PW6B95-D3(BJ)//ωB97X-D3(BJ) run on the gas-phase ligand exchange MoOCl4 + In(CH3)3 → MoO(CH3)Cl3 + In(CH3)2Cl (remark: not checked against measurements) finished: enthalpy change of the reaction at 298 K = -75.1 kJ/mol
r2SCAN-D4//ωB97X-D3(BJ) run on gas-phase insertion Ru(CH3)Cp(CO)2 + SiF2 → Ru(SiF2CH3)Cp(CO)2 (remark: the same calculation in ωB97M-V missed its lab check on transition metals' reaction enthalpies) finished: enthalpy change of the reaction at 298 K = -310.4 kJ/mol
ωB97M-V//ωB97X-D3(BJ) run on bimolecular gas-phase exchange ScHCl2 + BH3 → ScH2Cl + BH2Cl (remark: not checked against measurements) finished: enthalpy change of the reaction at 298 K = 124.0 kJ/mol, ΔG of reaction at 100 °C and 1 bar = 119.5 kJ/mol, ΔG of reaction at 200 °C and 1 bar = 118.1 kJ/mol, ΔG of reaction at 300 °C and 1 bar = 116.6 kJ/mol, ΔG of reaction at 400 °C and 1 bar = 115.0 kJ/mol
PBE0-D3(BJ)//ωB97X-D3(BJ) run on gas-phase proton-transfer reaction Al(CH3)2(OH) + H2O → Al(CH3)(OH)2 + CH4 finished: enthalpy change of the reaction at 298 K = -134.7 kJ/mol